Computed values

The point defect v(Ti)[0] (site 1 of 2) in Ti4InSnC2 (P-6m2, no. 187) (32-atom simulation cell) was studied in HISS, where its electronic DOS in a window of about ±0.4 eV centered on the Fermi energy equals 0.273 states/eV per atom.
A neutral Al-on-Ga antisite (site 5 of 5) in Ga7AlN6P2 (Pm) (32-atom cell, from the pure elements) was studied in DFT (LDA) (remark: doubtful: it includes the strain energy of another functional's geometry), where its defect formation energy equals -1.41 eV.
ordered FeSi0.75Ge1.25 (C2, no. 5) was studied in DFT (r2SCAN), where its mean atomic volume equals 15.7 Å^3/atom.
Within DFT-PBEsol, the point defect N(O) (site 1 of 6) in CoI2O6 (P21, no. 4) (substitution level 1/24) is found to have a net spin magnetisation per cell of 13 μB and a largest local spin magnetic moment μ_spin of 2.539 μB.
Within DFT (r2SCAN), ScZrTiAl (P4/nmm, no. 129) is found to have an E_f of -0.25 eV/atom.
The point defect v(Au)[0] (site 2 of 3) in Au6Si (P4/mmm, no. 123) (28-atom simulation cell) was studied in AM05, where its electronic DOS in a window of about ±0.4 eV centered on the Fermi energy equals 0.320 states/eV per atom.
Within r2SCAN+rVV10, Ga substituting for Co (site 1 of 3) in Ru2RhCo3Al6 (P1) (1 in 9) (remark: doubtful: the cells may be in different spin or electronic states, so their differences needn't come from the stated change) is found to have an electronic DOS in a window of about ±0.4 eV centered on the Fermi energy of 0.267 states/eV per atom.
The (110) surface of YRhPdZn (F-43m) (4.5 Å film) was studied in DFT (LDA), where its electronic DOS in a window of about ±0.2 eV centered on the Fermi energy equals 0.451 states/eV per atom.
SrMg2Y (P4/mmm, no. 123) was studied in DFT-PBEsol, where its single-crystal elastic constant C13 equals 23.70 GPa, its single-crystal elastic constant C33 equals 41.48 GPa, its single-crystal elastic constant C44 equals 25.37 GPa and its isotropic Poisson ratio (VRH) equals 0.269.
Nb2IrPd (P4/mmm, no. 123) was studied in r2SCAN+rVV10, where its mean atomic volume equals 15.8 Å^3/atom.
Within DFT (r2SCAN), Cs2SnZn2Te4 (010) (C2/m, no. 12) (film thickness 9.0 Å) is found to have an EA of 2.68 eV.
Measurements on undoped BN (phase not stated) find a band gap of 6.0 eV. Within ωB97X, a Cu dopant on a B site in w-BN (1-in-24 replacement) (remark: doubtful: the run may have ended in a false, metastable or unconverged electronic or spin state) is found to have a computed widest DOS gap near the Fermi level E_F of 4.885 eV and a computed HOMO-LUMO energy gap ΔE_HL of 0.000 eV.